## trigonal Sc3Rh2PdGa3 (P31m)
SCAN results
mean density of states in a window of roughly ±0.4 eV centred on EF: 0.641 states/eV per atom

## FeTa2O6 (C2/m), neutral Ta vacancy, 36-atom cell, from the pure elements
MS-PBEl results
remark: doubtful: it includes the strain energy of another functional's geometry
formation energy E_f: 8.1 eV